First-principles data

The (001) surface of CsTlF2 in C2/m (5.4 Å film) was studied in GGA-PBEsol, where its calculated Eg^dir equals 4.092 eV.
Within GGA-PBEsol, the (101) facet of ordered Hf2Ge0.5Si0.5 in #124 (film 4.1 angstroms in thickness) is found to have a specific surface energy of 2.24 J/m2.
Bi2Pd4InSb in #44 was studied in N12, where its E_f equals -0.37 eV per atom.
Within LDA, Ru6NiCu2Al5 in P4mm is found to have an E_f of -0.34 eV per atom.
Within r²SCAN+rVV10, the Ga_Ni defect (next to 3 Co, 3 Cu and 6 Ni) in Cu2NiCo in #156 (25% Ga doping) is found to have an electronic density of states near the Fermi level (within about 0.4 eV) of 0.584 states/eV per atom, a spin polarization near EF of -44.79 %, a total spin magnetic moment of the cell of 8.727 μ_B and a largest local magnetic moment (spin contribution) of 1.974 μ_B.
The Se_S defect (site 6 of 8) in PtSn2HfS8 in #156 (1 of 24 replaced) was studied in LDA, where its calculated largest spacing between adjacent energy levels near the Fermi level equals 0.476 eV and its calculated HOMO-LUMO energy gap ΔEHL equals 0.476 eV.
CuYSe2 in #10 was studied in GGA-PBEsol (remark: doubtful), where its average high-frequency dielectric constant equals 10.50 and its mean long-wavelength refractive index equals 3.241.
The (100) facet of MnY2AsO8 in #119 (film 7.1 angstroms in thickness) was studied in r²SCAN, where its specific surface energy equals 0.64 J/m2.
A (100) film of BiIn2Sr (film thickness ~10 Å, plane indexed on the ordered lattice, Tl replacing the outermost In atoms) was studied in HSE, where its work function equals 2.96 eV.
Within GGA-PBEsol, the (100) facet of AgRbO2 in #63 (film 4.6 angstroms in thickness) is found to have a specific surface energy of 0.16 J/m2.
Al3ZnMg3Ge2 in #157 was studied in HSE, where its electronic density of states near the Fermi level (within about 0.4 eV) equals 0.235 states/eV per atom.
The (100) facet of B5N4P in #82 (film 12.1 angstroms in thickness) was studied in HSE, where its valence band maximum below the vacuum level equals 5.59 eV.